Simulation summary

TaZnO3 (P-1, no. 2); HSE06; computed energy gap: 2.64 eV
Ga3Hf2Sc (Imm2, no. 44); r2SCAN with spin-orbit coupling; r2SCAN average energy separation of spin-split bands at the Fermi level: 16 meV
ScInS3 (R3c), bands: r2scan, direction: fastest, kelvin: 300, field: 100, length: 50; Monte Carlo on r2SCAN's valleys; maximum of the electron velocity–field curve: 0.573 10⁷ cm/s; electric field to reach 90% of the maximum electron drift velocity: 570 kV/cm; electron vd (100 kV/cm): 0.16 10⁷ cm/s; mean electron energy ⟨E⟩ (F = 100 kV/cm): 0.043 eV; mean electron velocity over the first 50 nm of travel (E = 100 kV/cm): 0.16 10⁷ cm/s; longitudinal electron mobility (∥ E, Monte Carlo): 18 cm2/V·s
Nb2CaN3 (P6_3/mcm, no. 193); r2SCAN; computed energy gap: 0.00 eV
InCdAg4 (F-43m, no. 216); Meep, on r2SCAN; wire-grid PER at 365 nm: 16.1 dB; 365 nm transmittance as a wire-grid polarizer: 64 %
Cu3PdLa4 (Pmm2, no. 25); PBEsol; ΔEf: -0.28 eV/atom
HgMg2F6 (P4_2/mnm, no. 136), (110) surface; r2SCAN; specific surface energy: 0.59 J m⁻²
ZnCa4O5 (R-3m, no. 166); r2SCAN; net magnetic moment μ: 0.00 μB per atom
In2Mg2S5 (P-3m1, no. 164); HSE06; computed energy gap: 2.13 eV
RhSbSe (P2_13, no. 198); r2SCAN; theoretical density: 8.36 g/cc; energy above the lowest-energy combination of other phases: -126 meV per atom; cohesive energy: 4.14 eV/atom; vs lab value: density 8.56 g/cm³ (pyrite type, 298 K, ordered, X-ray density)
SnTaS2 (P63/mmc), gap: HSE06, wavelength: 248, period: 100, width: 30, height: 150; PBEsol, with independent particles; Re(ñ) of the film at 248 nm: 2.81; film extinction coefficient at 248 nm: 2.26
Bi4GdO8 (Cm, no. 8); r2SCAN, with independent particles; film extinction coefficient at 365 nm: 0.39; Re(ñ) of the film at 365 nm: 2.79
Zn2BaSi2O7 (Cmcm, no. 63); perturbation theory (r2SCAN); AMSET input high-frequency relative permittivity: 2.9
V2Si2O7 (P-1, no. 2); r2SCAN+rVV10; bulk elastic modulus: 179 GPa
BaSnSi3O9 (P-6c2); r2SCANh; static dielectric constant: 7.4
BiSb2Te3 (P-3m1, no. 164); HSE06+D3; theoretical density: 7.48 g/cc; energy above the lowest-energy combination of other phases: 7 meV per atom
HfTeS (P3m1, no. 156), (0001) surface; r2SCAN+rVV10; specific surface energy: 0.16 J m⁻²
pyrochlore Ta2Cd2O7; an optimally tuned hybrid (PBE-based, with a spin-orbit correction); computed Eg,dir − Eg,fund (OT hybrid functional): 0.44 eV
Hf2Y2O5Se2 (I4/mmm, no. 139); r2SCAN; volume per atom: 17.2 Å3/atom
AgYSrS3 (C2/m, no. 12); a photodiode's simulation (drift-diffusion, with HSE06's gap and carriers and r2SCAN+rVV10's spectrum) (remark: for evenly absorbed light, since the calculation absorbs none); photodetector bandwidth: 2.71 GHz; saturation current density J_sat: 666.7 A/cm²
KSbP2Se6 (P21); a photodiode's simulation (drift-diffusion, with HSE06's gap and carriers and r2SCAN+rVV10's spectrum); efficiency-bandwidth product: 0.00 GHz
Mg2SnSiAs4 (I-4); r2SCAN+rVV10; volume per atom: 25.2 Å3/atom
TiLa2O5 (Cmcm, no. 63); r2SCAN; lattice thermal conductivity κa at 300 K from r2SCAN BTE calculations: 4.68 W m-1 K-1; lattice contribution to the thermal conductivity along b at 300 K (Boltzmann transport, r2SCAN meta-GGA): 1.76 W m-1 K-1; c-axis phonon thermal conductivity κph at T = 300 K (Boltzmann transport equation, r²SCAN meta-GGA): 2.90 W m-1 K-1; mean free path above which phonons carry half of the heat at 300 K (Boltzmann transport, r²SCAN): 10.3 nm; isotropic average of the lattice thermal conductivity tensor at 300 K without isotopic disorder (phonon Boltzmann equation, r2SCAN meta-GGA): 3.11 W m-1 K-1; proportion of heat-carrying phonon scattering due to four-phonon interactions in an r2SCAN BTE calculation at 300 K: 12.5 %
BaTl2O2 (R-3m, no. 166); r2SCAN; electronic part of the relative permittivity at the r²SCAN level: 6.29